Calculated properties

Q: What does PBEsol+DMFT give for rhombohedral Mg3TaRh4 in R-3m, rhombohedral?
A: The highest long-lived on-site d-electron moment in the paramagnetic (PM) phase is 0.028 Bohr magnetons, the largest instantaneous d-shell magnetic moment is 1.129 Bohr magnetons and the quasi-particle mass in units of the bare band mass is 1.045.

Task: estimate the PBEsol0+SOC result for triclinic MgHgSn2As3P in P1, triclinic.
Answer: calculated bandgap energy 1.28 eV

Task: estimate the M06-SX result for orthorhombic In3AlSb4 in Pmm2, orthorhombic.
Answer: calculated bandgap energy 0.81 eV

Q: What does G0W0+BSE give for tetragonal LiBSnO4 in I-4, tetragonal?
A: The lowest direct exciton binding energy is 0.719 eV, the lowest dipole-allowed exciton energy is 5.601 eV and the BSE refractive index at 589 nm is 1.781.

Task: estimate the revTPSS result for hexagonal NbCuZn in P-6m2, hexagonal.
Answer: near-Fermi-level density of states (DOS, window half-width ≈ 0.2 eV) 0.630 states/eV per atom and average band velocity magnitude at E_F 3.309 10⁵ m/s

Q: What does r²SCAN give for rhombohedral InAl6N7 in R3m, rhombohedral (uniaxial strain ε = +1% along [0001])?
A: The cell parameter a is 3.141 angstrom, the cell length c is 54.99 angstrom, the theoretical density is 3.974 g/cm³, the mean NN distance is 1.908 angstrom, the smallest first-neighbour distance of aluminum is 1.867 angstrom and the distance from aluminum to the furthest atom in its first coordination sphere is 1.921 angstrom.

Q: What does PET-MAD-S 1.6 (machine-learned potential) give for Cs2RbAsF6 in Fm-3m (-0.8% uniaxial strain along [110]) (remark: without LO-TO splitting)?
A: The maximum zone-center phonon frequency (no LO-TO splitting) is 460 cm-1.

Q: What does HISS+SOC give for L12 TaRh3 (uniaxial strain ε = -2.4% along [001])?
A: The near-Fermi-level density of states (DOS, window half-width ≈ 0.2 eV) is 0.292 states/eV per atom, the average band velocity magnitude at E_F is 7.457 10⁵ m/s, the energy relative to the unstrained structure is 8.832 meV atom⁻¹ and the uniaxial stress (tension positive) is -8.547 GPa.

Task: estimate the PBEsol result for trigonal GaAl3AsBi3 in P3m1, trigonal (remark: without LO-TO splitting).
Answer: maximum zone-center phonon frequency (no LO-TO splitting) 335 cm-1

Q: What does PBEsol give for triclinic In2Si2S3O3 in P1, triclinic (uniaxial strain ε = -1% along [001])?
A: The energy relative to the unstrained structure is 0.457 meV atom⁻¹ and the uniaxial stress (tension positive) is -0.852 GPa.

Q: What does HSE06 give for tetragonal Ti2CrH2 in I4/mmm, tetragonal?
A: The near-Fermi-level density of states (DOS, window half-width ≈ 0.2 eV) is 0.445 states/eV per atom.

Task: estimate the PBEsol result for tetragonal NbAg2Cu in P4/mmm, tetragonal (remark: doubtful: the cell is unstable against strain in DFT).
Answer: single-crystal elastic constant C11 140.4 GPa, single-crystal elastic constant C12 167.8 GPa, single-crystal elastic constant C13 111.7 GPa, single-crystal elastic constant C33 182.4 GPa and single-crystal elastic constant C44 42.37 GPa